Computed values

SrPtCuZn in R3m, No. 160; HSEsol; calculated electronic band gap 0.00 eV
BaIrNiCu in R3m, No. 160, -0.8% biaxial strain in the (0001) plane; DFT-HSE06; calculated electronic band gap 0.00 eV
ordered ScZr0.5Ti0.5Cu4 in I4/mmm, No. 139, on the lattice of Sc2ZrTiAg8; DFT-HSE06; calculated electronic band gap 0.00 eV
TiHfSb in I4/mmm, No. 139, on the lattice of TiTaSb; DFT-HSE06; calculated electronic band gap 0.00 eV